Calculated properties

[DFT (r2SCAN)] CsTe2O6 (No. 166): density = 5.66 g/cm³, energy above competing phases = -98 meV/atom, cohesive energy = 3.76 eV/atom
[r²SCAN+rVV10] Ga4FeAs4Se (No. 8): calculated band gap = 0.45 eV
[DFT (r2SCAN)] InRuY2 (No. 225): volume = 22.8 Å³ per atom
[hybrid DFT (HSE06)] In2CdSe4 (No. 121): calculated band gap = 1.66 eV [experiment: In2CdSe4 (α, P-42m): band gap 1.61 eV (83 K, indirect, photoconductivity)]
[HSE06+D3] TlLiS (No. 62): calculated least direct gap = 1.98 eV, density = 6.89 g/cm³
[DFT (r2SCAN)] NS (No. 36): calculated band gap = 0.00 eV
[r²SCAN+rVV10] IrLi4H4 (No. 87): net magnetic moment = 0.00 μB per atom
[DFT (r2SCAN)] TiCaLi2O4 (No. 31): net magnetic moment = 0.00 μB per atom
[DFT-PBEsol] RuLu2 (No. 139): volume = 22.1 Å³ per atom
[vdW-DF-cx] Pt3Te2 (R-3m): density = 12.99 g/cm³, energy above competing phases = 105 meV/atom, states at Fermi level = 0.53 per eV per atom
[the Bethe-Salpeter equation (on r²SCAN's bands)] CaOHF (No. 62): total oscillator strength of the first bright exciton = 1.49 per nm³, height of the lowest singlet exciton above the lowest triplet = 142.4 meV, best-polarised oscillator strength of the first bright exciton = 4.5 per nm³, binding energy of the lowest singlet exciton by the Bethe-Salpeter equation = 1.301 eV, height of the first bright exciton above the lowest singlet = 0.000 meV, separation of the lowest singlet from the first that isn't dark = 0.000 meV
[DFT (r2SCAN)] LuNi2Si3 (I4/mmm): formation energy = -0.70 eV per atom